Simulation summary

O₃Sr₄Te [Pm3̄m] / DFT-PBEsol (remark: doubtful: the cell and its end members may not have kept one structure) / energy of mixing from SrO and SrTe in the Fm-3m structure: 591.4 meV/atom